| compound | symmetry | case | method | result |
|---|---|---|---|---|
| Y4CNO2 | I4/mmm | neutral N-on-C antisite defect (NC), 32 atoms/cell | MS0 | electronic density of states near the Fermi level (within about 0.4 eV) 0.207 states/eV per atom |
| Zr5Pt3 | P-4m2 | - | SCAN | electronic density of states near the Fermi level (within about 0.4 eV) 0.680 states/eV per atom |
| Mg4SbAsN | Cmcm | - | hybrid DFT (HSE06) | electronic density of states near the Fermi level (within about 0.4 eV) 0.360 states/eV per atom |
| Sc2IrCrO8 | Cmmm | neutral missing O atom (VO) (next to 1 Cr and 2 Sc), 24 atoms/cell | DFT (PBEsol) | electronic density of states near the Fermi level (within about 0.4 eV) 0.473 states/eV per atom; degree of spin polarisation around EF 5.56 %; total spin magnetic moment of the cell 3.891 μB; maximum spin magnetic moment on a single atom 1.379 μB |
| Mg2Pd5Au5 | C2/m | neutral Pd-on-Mg antisite defect (PdMg), 36 atoms/cell | hybrid DFT (HSE06) | electronic density of states near the Fermi level (within about 0.4 eV) 0.263 states/eV per atom |
| Ca2Pt3AgGe4 | P-4m2 | - | rVV10 | electronic density of states near the Fermi level (within about 0.4 eV) 0.456 states/eV per atom |
| HfRh2Al5 | I4/mmm | - | LAK | electronic density of states near the Fermi level (within about 0.4 eV) 0.354 states/eV per atom |
| TiMo6Co | C2/m | neutral Co-on-Mo antisite defect (CoMo) (next to 2 Co, 10 Mo and 2 Ti), 24 atoms/cell | vdW-DF-C09 | electronic density of states near the Fermi level (within about 0.4 eV) 1.014 states/eV per atom; degree of spin polarisation around EF -7.37 %; total spin magnetic moment of the cell 5.867 μB; maximum spin magnetic moment on a single atom 1.300 μB |
| AlB7N4P4 | Cm | - | HSE06+D3(BJ) | electronic density of states near the Fermi level (within about 0.4 eV) 0.045 states/eV per atom |
| CuRhGe | P-62m | Sn-on-Ge substitution (SnGe) (next to 6 Cu and 3 Rh), 1/9 substitution | rMS-RPBEl | electronic density of states near the Fermi level (within about 0.4 eV) 0.268 states/eV per atom |
| LaSc2Ga2 | Fmmm | - | DFT (r2SCAN) | electronic density of states near the Fermi level (within about 0.4 eV) 0.876 states/eV per atom |
| Ti5VC3N3 | Pm | neutral missing C atom (Va_C) (next to 5 Ti and 1 V), 24 atoms/cell | HSEsol | electronic density of states near the Fermi level (within about 0.4 eV) 0.332 states/eV per atom |